First-principles data

Calculations on an O atom (bonded to 1 In and 2 Zn; 3.57 Å from the defect) at an O vacancy holding one H (charge -1; as H on metal; the missing O was bonded to 1 In, 1 Ga and 1 Zn; nearest metals In at 2.0 Å, Zn at 2.0 Å, Ga at 2.0 Å, Ga at 3.0 Å and Zn at 3.7 Å) in low-density non-crystalline InGaZnO4 (mass density 4.75 g/cm³) with LAK on r2SCAN geometries (remark: such values missed their lab check; a learned potential made the glass; it may ionize in a larger cell; metals trap two of the electrons, and in HSE06 such forms are almost never as stable as charge +1) yield an electric quadrupole coupling constant C_Q of the O-17 nucleus of 5.22 MHz.
Calculations on an O atom (bonded to 2 Ga and 1 Zn at 1.83 to 1.89 Å) in amorphous multicomponent oxide with In, Ga and Zn cations in a mole ratio of 1:3:2 (non-defective cell, melt-quench realization 4) with r2SCAN with semicore states (remark: such values missed their lab check; a learned potential made the glass) yield an electric quadrupole coupling constant C_Q of the O-17 nucleus of 5.23 MHz.
With LAK on r2SCAN geometries, we obtain for an O atom (bonded to 4 Zn; 3.54 Å from the defect) at an O vacancy (charge 0; the missing O was bonded to 2 Ga and 1 Zn; nearest metals Ga at 1.4 Å, Ga at 1.6 Å, Zn at 1.7 Å, Ga at 3.1 Å and Ga at 3.5 Å) in amorphous In-Ga-Zn oxide (In:Ga:Zn = 1:1:4) (remark: such values missed their lab check; a learned potential made the glass) an electric quadrupole coupling constant C_Q of the O-17 nucleus of -2.79 MHz.
With r²SCAN, we obtain for an O atom (bonded to 2 In, 1 Ga and 1 Zn at 1.90 to 2.37 Å) in amorphous multicomponent oxide with In, Ga and Zn cations in a mole ratio of 2:1:2 (non-defective cell, melt-quench realization 4) (remark: such values missed their lab check; a learned potential made the glass) an electric quadrupole coupling constant C_Q of the O-17 nucleus of -2.76 MHz and an EFG asymmetry parameter η of 0.34.